Calculated properties

Crystal & System & Method & Remark & C_Q (e²qQ/h) of ¹⁷O [MHz] \\
\hline
amorphous InGaZnO_x (In/Ga/Zn molar ratio 3/2/1) & O atom (bonded to 4 In; 2.99 Å from the defect) at an O vacancy (charge +2; the missing O was bonded to 2 In and 1 Ga; nearest metals Ga at 2.1 Å, In at 2.4 Å, In at 2.4 Å, In at 3.5 Å and Ga at 3.7 Å) & LAK on r2SCAN geometries & such values missed their lab check; a learned potential made the glass & -1.39 \\